According to ωB97X-D3(BJ), gaseous Co(O)H2⁺ (triplet, rearranged, cation of: dihydridooxocobalt) has a Co–O distance of 2.024 Å and a distance between the closest pair of cobalt and hydrogen atoms of 2.706 Å.
According to ωB97X-D3(BJ), the transition state of the gas-phase ligand exchange Co(acac)2 + AlH3 → CoH(acac) + AlH2(acac) (quartet path, step 2 of 2; acac: acetylacetonate) has a Co–O distance (bond broken in the reaction) of 2.11 Å, a Mayer bond order of the Co–O bond broken in the reaction of 0.25, an Al–H distance (bond broken in the reaction) of 1.71 Å, a Mayer bond order of the Al–H bond broken in the reaction of 0.59, a Co-H bond distance (bond that forms during the reaction) of 1.78 Å and a Mayer bond order (MBO) of the Co–H bond created during the reaction of 0.39.